DFT results

Crystal; Space group; Case; Functional; Remark; Result
Ti₃ZrSi₄; P2₁/m; +2.25% uniaxial strain along [010], other dimensions held; r2SCAN meta-GGA; -; "energy relative to the unstrained cell 6.040 meV/atom; uniaxial stress, positive in tension 5.782 GPa"
TiZr₂HfO₈; Cm; +2.25% uniaxial strain along [100]; DFT (PBE); -; "energy relative to the unstrained cell 2.151 meV/atom; uniaxial stress, positive in tension 2.276 GPa"
2H-WSe₂; -; -1% biaxial strain in the (0001) plane; rev-vdW-DF2; -; "energy relative to the unstrained cell 2.969 meV/atom; mean in-plane stress, positive in tension -2.305 GPa"
AlSc₄N₅; R3̄m; -1% uniaxial strain along [11-20]; DFT (PBE); -; "energy relative to the unstrained cell 1.301 meV/atom; uniaxial stress, positive in tension -3.684 GPa"
Rb₂FBr; P4/mbm; +1% uniaxial strain along [100], other dimensions held; r2SCAN meta-GGA; -; "energy relative to the unstrained cell 0.275 meV/atom; uniaxial stress, positive in tension 0.287 GPa"
Ti4NbN5; C2/m; -1% biaxial strain in the (010) plane; SevenNet-l3i5 (machine-learned potential); -; "energy relative to the unstrained cell 3.069 meV/atom; mean in-plane stress, positive in tension -4.977 GPa"
AlN; Fm-3m; -4.5% biaxial strain in the (110) plane; r2SCAN meta-GGA; -; "energy relative to the unstrained cell 83.43 meV/atom; mean in-plane stress, positive in tension -38.26 GPa"
Al₄In₄As₇Sb; Pm; -1% biaxial strain in the (001) plane; DFT (PBE); -; "energy relative to the unstrained cell 1.408 meV/atom; mean in-plane stress, positive in tension -0.842 GPa"
Ga₃AlO₆; R3; -0.8% biaxial strain in the (10-10) plane; DFT (PBEsol); -; "energy relative to the unstrained cell 1.649 meV/atom; mean in-plane stress, positive in tension -3.206 GPa"
monoclinic WZnO₄; -; +2% uniaxial strain along [010]; SevenNet-l3i5+D3(BJ) (machine-learned potential); -; "energy relative to the unstrained cell 1.799 meV/atom; uniaxial stress, positive in tension 2.517 GPa"
LiSbSe₂; -; freestanding sheet, +2% biaxial strain in its plane; DFT-LDA; -; "energy relative to the unstrained cell 7.614 meV/atom; mean in-plane stress, positive in tension 2.881 N/m"
Co₃O₄; Fd3̄m; +3% biaxial strain in the (001) plane; DFT (PBE); doubtful; "energy relative to the unstrained cell 6.876 meV/atom; mean in-plane stress, positive in tension 4.543 GPa"
LiC; Immm; -2.25% biaxial strain in the (100) plane; PET-OMAD-S (machine-learned potential); -; "energy relative to the unstrained cell 5.513 meV/atom; mean in-plane stress, positive in tension -3.564 GPa"
MgTe; P6₃mc; +1% uniaxial strain along [11-20]; DFT (PBEsol); -; "energy relative to the unstrained cell 0.330 meV/atom; uniaxial stress, positive in tension 0.317 GPa"
α-GaN; -; +0.75% biaxial strain in the (0001) plane; vdW-DF2; -; "energy relative to the unstrained cell 1.433 meV/atom; mean in-plane stress, positive in tension 2.336 GPa"
HgCd₂Te₃; I4̄m2; -1.6% biaxial strain in the (001) plane; Stillinger-Weber (force field); -; "energy relative to the unstrained cell 3.227 meV/atom; mean in-plane stress, positive in tension -0.966 GPa"
VNb₂Ta₃N₆; P3; +1.2% biaxial strain in the (0001) plane; MACE-MPA-0 (machine-learned potential); -; "energy relative to the unstrained cell 4.472 meV/atom; mean in-plane stress, positive in tension 5.316 GPa"
MoW₂Si₆; C222; +0.8% biaxial strain in the (100) plane; MACE-MPA-0 (machine-learned potential); -; "energy relative to the unstrained cell 3.380 meV/atom; mean in-plane stress, positive in tension 4.966 GPa"
Sn₄Se₅S₃; Cm; -1% biaxial strain in the (010) plane; DFT (PBEsol); -; "energy relative to the unstrained cell 1.321 meV/atom; mean in-plane stress, positive in tension -0.814 GPa"
Cr₂NaK₃O₈; P3̄m1; +2% biaxial strain in the (10-10) plane, other dimensions held; DFT (PBEsol); -; "energy relative to the unstrained cell 2.353 meV/atom; mean in-plane stress, positive in tension 1.401 GPa"
AlScGaInO₆; R3; +1% uniaxial strain along [0001], other dimensions held; CHGNet 0.3.0 (machine-learned potential); -; "energy relative to the unstrained cell 0.724 meV/atom; uniaxial stress, positive in tension 2.113 GPa"
ZnTe; P6₄22; +2.25% biaxial strain in the (0001) plane, other dimensions held; r2SCAN meta-GGA; -; "energy relative to the unstrained cell 8.104 meV/atom; mean in-plane stress, positive in tension 2.472 GPa"
SnTi₂Pb₃O₉; P4mm; -1.5% biaxial strain in the (001) plane; DFT (PBE); doubtful: it includes the strain energy of another functional's geometry; energy relative to the unstrained cell -8.698 meV/atom
GdLiOS; P4/nmm; -1% biaxial strain in the (001) plane; MACE-MPA-0 (machine-learned potential); -; "energy relative to the unstrained cell 1.869 meV/atom; mean in-plane stress, positive in tension -1.859 GPa"